Computed values

Task: estimate the r2SCAN+SOC result for the (100) surface of ZrNbSb (space group Pnma) (11.0 Å film).
Answer: workfunction 3.02 eV

Q: What does optB88-vdW give for the (100) surface of SrMg2Rh2 (space group P4/mbm) (11.6 Å film)?
A: The workfunction is 3.46 eV.

Q: What does r2SCAN give for the (110) surface of VCo2Ga3 (space group P4/mmm) (5.9 Å film) (remark: doubtful)?
A: The workfunction is 4.63 eV.

Task: estimate the HISS+SOC result for the (11-20) surface of BaHfAu2Ga2 (space group P-6m2) (6.7 Å film).
Answer: workfunction 3.37 eV

Task: estimate the HSE06 result for a (10-10) film of Hf2AlB6 (about 9 Å thick ({11-20} on the underlying hexagonal axes)).
Answer: workfunction 4.34 eV

Q: What does r2SCAN give for the (100) surface of Ba2TaAs3 (space group Cmcm) (12.8 Å film)?
A: The workfunction is 2.01 eV.

Task: estimate the r2SCAN result for the (001) surface of Pd8Zn2As (space group Immm) (19.7 Å film).
Answer: workfunction 4.91 eV

Task: estimate the HSEsol result for the (001) surface of SrAgCrTe3 (space group P21/m) (9.4 Å film).
Answer: workfunction 5.48 eV